{"compound": "Fr2BaZn3F12", "space_group": "R-3m, #166", "method": "r2SCAN", "volume [Å³ per atom]": 16.8}
{"compound": "barium manganite", "space_group": "P-6m2, #187", "method": "r²SCAN+U", "electron density of states mass [m_e]": 9.7, "effective density of conduction states at 300 K [per cm³]": 7.5e+20, "distance to the next conduction band of its spin [eV]": 0.00, "hole mass [m_e]": 4.4, "hole density of states mass [m_e]": 3.3, "effective density of valence states at 300 K [per cm³]": 1.5e+20}
{"compound": "CaCu2Ga5", "space_group": "Immm", "method": "r2SCAN", "colour CIELAB (L*)": 88, "colour CIELAB (a*)": -2, "colour CIELAB (b*)": 1, "colour CIELAB (C*)": 2}
{"compound": "CaSn(CO3)2", "space_group": "R-3, #148", "method": "r2SCAN", "hole mass (in the ab plane) [m_e]": 4.0, "hole mass (along c) [m_e]": 6.6}